Computed values

the reaction Ni(PF3)4* → Ni(PF3)3* + PF3* on Ni/Si-terminated NiSi(111) precovered with 5.2 Cl per nm², 1.54 nm² cell; rev-vdW-DF2 (remark: the barrier may be too high, as the path starts above the reactants' lowest state; the layer rearranges into a higher form than its reference, and a lower one may exist; the search may have missed a lower arrangement of the layer); Ni-P distance in the transition state (breaking bond): 3.32 Å; magnitude of the transition state's imaginary frequency (rigid slab): 41 cm-1; net Bader charge on the adsorbate in the transition state: -0.07 e; zero-point correction to the forward barrier: -0.06 eV